First-principles data

a 6-atom ruthenium nucleus on the surface of monolayer MoSe$_{2}$ (best structure from the search, no reaction with the substrate) was studied in DFT-PBEsol (remark: the same calculation in r2SCAN+rVV10 missed its lab check; its magnetic state differs between methods), where its energy gain per atom on clustering of isolated adatoms (positive if clustering is favorable) equals 1.59 eV, its energy required to detach a single atom from the cluster onto the bare surface as an isolated adatom equals 2.50 eV, its E/atom above the bulk metal equals 2.84 eV, its average binding energy per atom of the supported cluster, free-atom reference (positive = bound) equals 4.93 eV and its fragmentation energy, N → 3 + 3 atoms, both fragments adsorbed equals 3.53 eV. a 4-atom Sb cluster on monolayer WSe2 (lowest form found, unreacted with the surface) was studied in HSE06+D3(BJ)//r2SCAN+rVV10 (remark: the same calculation in r2SCAN+rVV10 missed its lab check), where its energy gain per atom on clustering of isolated adatoms (positive if clustering is favorable) equals 2.09 eV, its average binding energy per atom of the supported cluster, free-atom reference (positive = bound) equals 2.58 eV and its fragmentation energy, N → 2 + 2 atoms, both fragments adsorbed equals 3.25 eV. a 3-atom Cu cluster on monolayer 1T-SnS2 (lowest form found, unreacted with the surface) was studied in r2SCAN+rVV10 (remark: this method missed its lab check; a much lower form may have been missed; rests on an intact structure that is metastable against reacting with the surface), where its energy gain per atom on clustering of isolated adatoms (positive if clustering is favorable) equals -0.51 eV, its energy required to detach a single atom from the cluster onto the bare surface as an isolated adatom equals -1.16 eV, its E/atom above the bulk metal equals 1.47 eV and its average binding energy per atom of the supported cluster, free-atom reference (positive = bound) equals 2.66 eV. Within r2SCAN+rVV10, a 4-atom Rh cluster on bare TiN(111), ending in Ti (lowest form found, unreacted with the surface) (remark: this method missed its lab check; a larger cell may hold a lower, longer shape; the program warned about an electronic state; the slab's magnetism may be an artefact) is found to have an energy gain per atom on clustering of isolated adatoms (positive if clustering is favorable) of 0.21 eV and an energy required to detach a single atom from the cluster onto the bare surface as an isolated adatom of 0.34 eV. Within DFT-PBEsol, Pd_5/AlN(10-10) (clean surface) (best structure from the search, no reaction with the substrate) (remark: the same calculation in r2SCAN+rVV10 missed its lab check; a larger cell may hold a lower, longer shape) is found to have an energy gain per atom on clustering of isolated adatoms (positive if clustering is favorable) of 0.53 eV, an energy required to detach a single atom from the cluster onto the bare surface as an isolated adatom of 1.07 eV, an E/atom above the bulk metal of 0.85 eV, an average binding energy per atom of the supported cluster, free-atom reference (positive = bound) of 3.59 eV and a fragmentation energy, N → 3 + 2 atoms, both fragments adsorbed of 1.34 eV. Within RPBE, Cu6/Mo(110) (best structure from the search, no reaction with the substrate) (remark: the same calculation in r2SCAN+rVV10 missed its lab check) is found to have an energy gain per atom on clustering of isolated adatoms (positive if clustering is favorable) of 0.20 eV, an energy required to detach a single atom from the cluster onto the bare surface as an isolated adatom of 0.29 eV, an E/atom above the bulk metal of -0.11 eV, an average binding energy per atom of the supported cluster, free-atom reference (positive = bound) of 3.15 eV, a fragmentation energy, N → 4 + 2 atoms, both fragments adsorbed of 0.41 eV and a fragmentation energy, N → 3 + 3 atoms, both fragments adsorbed of 0.47 eV. Within DFT-PBEsol, In2/Cu(111) (best structure from the search, no reaction with the substrate) (remark: the same calculation in r2SCAN+rVV10 missed its lab check) is found to have an energy gain per atom on clustering of isolated adatoms (positive if clustering is favorable) of 0.01 eV, an energy required to detach a single atom from the cluster onto the bare surface as an isolated adatom of 0.02 eV and an average binding energy per atom of the supported cluster, free-atom reference (positive = bound) of 2.92 eV. a 5-atom Ir cluster on Ag(111) (lowest form found, unreacted with the surface) was studied in RPBE (remark: the same calculation in r2SCAN+rVV10 missed its lab check; rests on an intact structure that is metastable against reacting with the surface), where its energy gain per atom on clustering of isolated adatoms (positive if clustering is favorable) equals 1.88 eV, its energy required to detach a single atom from the cluster onto the bare surface as an isolated adatom equals 2.32 eV, its E/atom above the bulk metal equals 2.05 eV, its average binding energy per atom of the supported cluster, free-atom reference (positive = bound) equals 4.47 eV and its fragmentation energy, N → 3 + 2 atoms, both fragments adsorbed equals 3.16 eV. W_4/TiC(100) (clean surface) (best structure from the search, no reaction with the substrate) was studied in RPBE (remark: the same calculation in r2SCAN+rVV10 missed its lab check), where its energy gain per atom on clustering of isolated adatoms (positive if clustering is favorable) equals 1.16 eV, its E/atom above the bulk metal equals 1.91 eV, its average binding energy per atom of the supported cluster, free-atom reference (positive = bound) equals 5.74 eV and its fragmentation energy, N → 2 + 2 atoms, both fragments adsorbed equals 3.75 eV. Within RPBE, a 3-atom Au cluster on Pt(111) (lowest form found, unreacted with the surface) (remark: the same calculation in r2SCAN+rVV10 missed its lab check) is found to have an energy gain per atom on clustering of isolated adatoms (positive if clustering is favorable) of 0.06 eV, an energy required to detach a single atom from the cluster onto the bare surface as an isolated adatom of 0.12 eV, an E/atom above the bulk metal of 0.08 eV and an average binding energy per atom of the supported cluster, free-atom reference (positive = bound) of 2.37 eV. Mo2/Rh(111) (best structure from the search, no reaction with the substrate) was studied in DFT-PBEsol (remark: the same calculation in r2SCAN+rVV10 missed its lab check), where its energy gain per atom on clustering of isolated adatoms (positive if clustering is favorable) equals 0.01 eV, its energy required to detach a single atom from the cluster onto the bare surface as an isolated adatom equals 0.01 eV, its E/atom above the bulk metal equals 1.45 eV and its average binding energy per atom of the supported cluster, free-atom reference (positive = bound) equals 5.67 eV. Within rev-vdW-DF2, Ru_2/TiO$_{2}$(110) (rutile, clean surface) (best structure from the search, no reaction with the substrate) (remark: the same calculation in r2SCAN+rVV10 missed its lab check; depends on the slab's thickness) is found to have an energy gain per atom on clustering of isolated adatoms (positive if clustering is favorable) of 1.30 eV, an energy required to detach a single atom from the cluster onto the bare surface as an isolated adatom of 2.59 eV, an E/atom above the bulk metal of 3.11 eV and an average binding energy per atom of the supported cluster, free-atom reference (positive = bound) of 4.05 eV. Al5/Ta(110) (best structure from the search, no reaction with the substrate) was studied in r2SCAN+rVV10 (remark: this method missed its lab check), where its energy gain per atom on clustering of isolated adatoms (positive if clustering is favorable) equals 0.34 eV, its energy required to detach a single atom from the cluster onto the bare surface as an isolated adatom equals 0.44 eV, its E/atom above the bulk metal equals -0.57 eV, its average binding energy per atom of the supported cluster, free-atom reference (positive = bound) equals 4.31 eV and its fragmentation energy, N → 3 + 2 atoms, both fragments adsorbed equals 0.67 eV. Within RPBE, Fe2/W(110) (best structure from the search, no reaction with the substrate) (remark: the same calculation in r2SCAN+rVV10 missed its lab check) is found to have an energy gain per atom on clustering of isolated adatoms (positive if clustering is favorable) of 0.07 eV, an energy required to detach a single atom from the cluster onto the bare surface as an isolated adatom of 0.14 eV, an E/atom above the bulk metal of 0.17 eV and an average binding energy per atom of the supported cluster, free-atom reference (positive = bound) of 4.10 eV. Within rev-vdW-DF2, a 4-atom Ti cluster on monolayer h-BN (lowest form found, unreacted with the surface) (remark: the same calculation in r2SCAN+rVV10 missed its lab check) is found to have an energy gain per atom on clustering of isolated adatoms (positive if clustering is favorable) of 2.11 eV, an energy required to detach a single atom from the cluster onto the bare surface as an isolated adatom of 2.62 eV, an E/atom above the bulk metal of 2.35 eV, an average binding energy per atom of the supported cluster, free-atom reference (positive = bound) of 3.03 eV and a fragmentation energy, N → 2 + 2 atoms, both fragments adsorbed of 3.71 eV. Within rev-vdW-DF2, In_4/GaN(10-10) (clean surface) (best structure from the search, no reaction with the substrate) (remark: the same calculation in r2SCAN+rVV10 missed its lab check) is found to have an energy gain per atom on clustering of isolated adatoms (positive if clustering is favorable) of 0.31 eV, an energy required to detach a single atom from the cluster onto the bare surface as an isolated adatom of 0.57 eV, an average binding energy per atom of the supported cluster, free-atom reference (positive = bound) of 2.46 eV and a fragmentation energy, N → 2 + 2 atoms, both fragments adsorbed of 0.94 eV. Within rev-vdW-DF2, tantalum cluster (n = 6) on a bare monoclinic-phase HfO$_{2}$(-111) substrate (best structure from the search, no reaction with the substrate) (remark: the same calculation in r2SCAN+rVV10 missed its lab check; rests on an intact structure that is metastable against reacting with the surface) is found to have an energy gain per atom on clustering of isolated adatoms (positive if clustering is favorable) of 2.57 eV, an energy required to detach a single atom from the cluster onto the bare surface as an isolated adatom of 2.67 eV and a fragmentation energy, N → 4 + 2 atoms, both fragments adsorbed of 3.75 eV. 2-atom Sb cluster on CH$_{3}$-covered Si(111) with full coverage of one CH$_{3}$ on each top-layer Si atom (best structure from the search, no reaction with the substrate) was studied in HSE06+D3(BJ)//r2SCAN+rVV10 (remark: the same calculation in r2SCAN+rVV10 missed its lab check), where its energy gain per atom on clustering of isolated adatoms (positive if clustering is favorable) equals 1.36 eV, its energy required to detach a single atom from the cluster onto the bare surface as an isolated adatom equals 2.72 eV and its average binding energy per atom of the supported cluster, free-atom reference (positive = bound) equals 1.57 eV. a supported Bi_5 cluster on bare c-TaN(100) with a distorted substrate (best structure from the search, no reaction with the substrate) was studied in r2SCAN+rVV10 (remark: this method missed its lab check; a larger cell may hold a lower, longer shape; the slab's magnetism may be an artefact; a soft, vacancy-free slab, unlike the real crystal), where its energy gain per atom on clustering of isolated adatoms (positive if clustering is favorable) equals 0.34 eV, its energy required to detach a single atom from the cluster onto the bare surface as an isolated adatom equals 0.12 eV, its average binding energy per atom of the supported cluster, free-atom reference (positive = bound) equals 3.03 eV and its fragmentation energy, N → 3 + 2 atoms, both fragments adsorbed equals 0.03 eV. W_3 cluster on Ge(100)-(2×1) with H on both dimer atoms, one apiece (lowest-energy configuration found, surface reaction allowed) was studied in DFT-PBEsol (remark: the same calculation in r2SCAN+rVV10 missed its lab check; may include a change of the surface itself; it reacts with the surface, and a lower structure may well be missing), where its energy gain per atom on clustering of isolated adatoms (positive if clustering is favorable) equals 1.42 eV, its E/atom above the bulk metal equals 2.10 eV and its average binding energy per atom of the supported cluster, free-atom reference (positive = bound) equals 7.05 eV. the Ti_n cluster (n = 2) on a clean wurtzite ZnO(10-10) slab (lowest-energy configuration found, surface reaction allowed) was studied in r2SCAN+rVV10 (remark: this method missed its lab check; may include a change of the surface itself; it reacts with the surface, and a lower structure may well be missing), where its energy gain per atom on clustering of isolated adatoms (positive if clustering is favorable) equals 0.51 eV, its E/atom above the bulk metal equals -2.33 eV and its average binding energy per atom of the supported cluster, free-atom reference (positive = bound) equals 7.21 eV. Ta3 cluster adsorbed on clean alpha-Al$_{2}$O$_{3}$(0001) (best structure from the search, no reaction with the substrate) was studied in r2SCAN+rVV10 (remark: this method missed its lab check), where its energy gain per atom on clustering of isolated adatoms (positive if clustering is favorable) equals 1.58 eV, its energy required to detach a single atom from the cluster onto the bare surface as an isolated adatom equals 2.95 eV, its E/atom above the bulk metal equals 2.92 eV and its average binding energy per atom of the supported cluster, free-atom reference (positive = bound) equals 5.38 eV. Within RPBE, a 3-atom W cluster on Al(111) (lowest form found, unreacted with the surface) (remark: the same calculation in r2SCAN+rVV10 missed its lab check) is found to have an energy gain per atom on clustering of isolated adatoms (positive if clustering is favorable) of 1.63 eV, an E/atom above the bulk metal of 2.41 eV and an average binding energy per atom of the supported cluster, free-atom reference (positive = bound) of 5.24 eV. Ru4/Ti(0001) (best structure from the search, no reaction with the substrate) was studied in r2SCAN+rVV10 (remark: this method missed its lab check; the slab's magnetism may be an artefact), where its energy gain per atom on clustering of isolated adatoms (positive if clustering is favorable) equals 0.18 eV, its energy required to detach a single atom from the cluster onto the bare surface as an isolated adatom equals 0.28 eV, its E/atom above the bulk metal equals 0.04 eV, its average binding energy per atom of the supported cluster, free-atom reference (positive = bound) equals 6.63 eV and its fragmentation energy, N → 2 + 2 atoms, both fragments adsorbed equals 0.28 eV.